Calculated properties

According to GGA-PBE, the (11-20) surface of InGaPSb in R3m (4.3 Å film) has a mean distance to the nearest neighbour of 2.477 Å, a distance between the film's outermost nuclei of 3.241 Å and a shortest distance between two atoms of 2.322 Å. According to GGA-PBE, the (100) surface of Al3 N2 P1 in Imm2, orthorhombic (10.0 Å thick) has a mean distance to the nearest neighbour of 1.947 Å, a distance between the film's outermost nuclei of 9.561 Å and a shortest distance between two atoms of 1.808 Å. At the GGA-PBE level, the (11-20) surface of Fe1 Ni1 in R-3m, rhombohedral (8.8 Å thick) shows a mean distance to the nearest neighbour of 2.443 Å, a distance between the film's outermost nuclei of 7.485 Å and a shortest distance between two atoms of 2.407 Å. At the GGA-PBE level, the (010) surface of Al1 As3 Ga1 In1 in Imm2, orthorhombic (4.2 Å thick) shows a mean distance to the nearest neighbour of 2.463 Å, a distance between the film's outermost nuclei of 3.143 Å and a shortest distance between two atoms of 2.418 Å. According to GGA-PBEsol, the (010) surface of Al1 As6 Ga4 In1 in Cm, monoclinic (12.2 Å thick) has a mean distance to the nearest neighbour of 2.451 Å, a distance between the film's outermost nuclei of 10.96 Å and a shortest distance between two atoms of 2.421 Å. According to GGA-PBE, the (001) surface of C54 TiSi2 in Fddd, orthorhombic (4.3 Å thick) has a mean distance to the nearest neighbour of 2.478 Å, a distance between the film's outermost nuclei of 2.222 Å and a shortest distance between two atoms of 2.445 Å. According to PBE+D3(BJ), a sheet of Ga1 Sb1 Se2 Te1 in R3m, rhombohedral (3 monolayers) has a mean distance to the nearest neighbour of 2.761 Å, a height between the outermost atoms of 25.46 Å and a mean spacing of the layers of 9.426 Å. According to DFT-LDA, the (010) surface of Ge3 Pd2 Pt4 in Amm2, orthorhombic (17.4 Å thick) has a mean distance to the nearest neighbour of 2.465 Å, a distance between the film's outermost nuclei of 15.58 Å and a shortest distance between two atoms of 2.361 Å. At the GGA-PBEsol level, the (010) surface of Ta3CN2 in Cm (7.4 Å film) shows a mean distance to the nearest neighbour of 2.121 Å, a distance between the film's outermost nuclei of 5.723 Å and a shortest distance between two atoms of 2.003 Å. According to GGA-PBE, the (11-20) surface of C1 Hf1 W1 in P3m1, trigonal (4.7 Å thick) has a mean distance to the nearest neighbour of 2.101 Å, a distance between the film's outermost nuclei of 3.169 Å and a shortest distance between two atoms of 2.017 Å. According to GGA-PBE, the (11-20) surface of rhombohedral Sb (8.8 Å thick) has a mean distance to the nearest neighbour of 2.897 Å, a distance between the film's outermost nuclei of 6.354 Å and a shortest distance between two atoms of 2.876 Å. According to GGA-PBE, the (100) surface of As3 Ga3 In2 N2 in Imm2, orthorhombic (7.8 Å thick) has a mean distance to the nearest neighbour of 2.269 Å, a distance between the film's outermost nuclei of 7.557 Å and a shortest distance between two atoms of 1.921 Å. According to GGA-PBEsol, the (010) surface of ordered MgS0.6Se0.4 in Cm, monoclinic (4.1 Å thick) has a mean distance to the nearest neighbour of 2.388 Å, a distance between the film's outermost nuclei of 2.680 Å and a shortest distance between two atoms of 2.361 Å. At the GGA-PBEsol level, the (10-10) surface of Cd1 Pb1 S2 in R-3m, rhombohedral (3.5 Å thick) shows a mean distance to the nearest neighbour of 2.508 Å, a distance between the film's outermost nuclei of 5.310 Å and a shortest distance between two atoms of 2.347 Å. At the GGA-PBE level, the (0001) surface of beta-Sn3N4 (6.9 Å thick) shows a mean distance to the nearest neighbour of 2.015 Å, a distance between the film's outermost nuclei of 5.978 Å and a shortest distance between two atoms of 1.977 Å. According to GGA-PBE, the (11-20) surface of IrAl3 in P63/mmc (4.3 Å film) has a mean distance to the nearest neighbour of 2.522 Å, a distance between the film's outermost nuclei of 2.646 Å and a shortest distance between two atoms of 2.484 Å.